Computed values

| Compound | Symmetry | Case | Theory | Remark | Conduction-band effective mass [m0] |
|---|---|---|---|---|---|
| trigonal ZnPbS2O8 | P-3 | constrained to the BaZnS2O8 lattice | TASK | - | 1.03 |
| monoclinic AlBiPAs | Cm | - | DFT-r2SCAN | doubtful: the gap is so narrow that the bands may be inverted | 0.52 |
| Cu2CaGeS2Se2 | C2 | - | DFT-r2SCAN | - | 0.22 |
| tetragonal cesium potassium manganese sulfide CsK2MnS4 | I-42m | - | LDA+U | doubtful | 2.23 |
| trigonal magnesium cadmium mercury selenide Mg3Cd2HgSe6 | P3m1 | at 2 gigapascals | DFT-HSE06 | - | 0.15 |
| monoclinic InTeBr | C2/m | - | TPSS | - | 0.47 |
| stannite-type InMn2CuSe4 | - | - | DFT-r2SCAN | - | 0.23 |
| trigonal sodium iron aluminum hydride NaFeAlH6 | P312 | -0.75% (0001) biaxial strain | WC | - | 1.12 |
| cubic indium tin telluride In4SnTe4 | Pa-3 | - | DFT-r2SCAN | - | 0.11 |
| tetragonal tin zirconium oxide SnZrO3 | P4mm | [110] axis strained uniaxially by -0.5% | DFT-PBEsol | - | 0.33 |
| trigonal strontium manganese fluoride SrMn2F6 | P-31m | - | LMBJ | doubtful | 6.83 |
| C9H11ClN2O | P-1 | at 1 GPa | r2SCAN+D4 | doubtful | 4.97 |
| rhombohedral sodium zinc antimonide Na4ZnSb2 | R-3m | - | DFT-PBEsol | - | 0.16 |
| hexagonal strontium platinum oxide SrPtO3 | P63/mmc | - | DFT-PBEsol | - | 0.85 |
| LiLuNiPb | F-43m | +0.5% biaxial strain in the (001) plane | DFT-r2SCAN | doubtful | 0.63 |
| LiBaPb3B3N6 | R-3m | - | DFT-PBEsol | - | 0.42 |
| triclinic C4Cl4S3 | P-1 | at 1 gigapascals | EV93 | - | 2.10 |
| Cd5MgS5Se | Cm | - | DFT-PBEsol | - | 0.14 |
| HfGeO4 | P21/c | - | SCAN | - | 0.44 |
| triclinic KSeO4 | P-1 | [100] axis strained uniaxially by +1.5% | DFT-r2SCAN | - | 1.66 |
| monoclinic Cs2MgSiTeSe3 | Cm | - | DFT-PBEsol | - | 0.58 |
| monoclinic C2H8N2 | P21/c | at 1 gigapascals | TASK | - | 0.63 |
| triclinic silver gallium chloride AgGaCl4 | P-1 | - | rev-vdW-DF2 | - | 0.43 |
| orthorhombic SiH3Cl | Cmc21 | - | DFT (LDA) | - | 0.68 |
| hexagonal sodium calcium lutetium hydride NaCaLuH6 | P-6 | - | DFT-PBEsol | doubtful | 1.05 |
| rhombohedral indium gallium aluminum phosphide In4Ga2AlP7 | R3m | [1-100] axis strained uniaxially by +1% | DFT-r2SCAN | - | 0.13 |
| tetragonal Sc2B3N5 | I-4m2 | - | DFT-r2SCAN | - | 0.66 |
| tetragonal calcium aluminum bismuth oxide Ca2AlBiO6 | I4/m | - | WC | - | 0.37 |
| hexagonal zirconium sulfide ZrS2 | P63mc | +0.5% (0001) biaxial strain | DFT (LDA) | doubtful: differences from other cells or methods may come from unequal k-meshes, smearings or other settings | 0.73 |
| C6H6BrN | P21/m | - | HSE06+D3(BJ) | doubtful | 4.24 |
| delafossite AgInO2 | R-3m | sheared by +1.12% between the [1-100] and [11-20] axes | SCAN+rVV10 | - | 0.31 |
| C6H18AlCl3N2 | Pnma | +2% uniaxial strain along [100], other dimensions held | r2SCAN+D4 | - | 1.12 |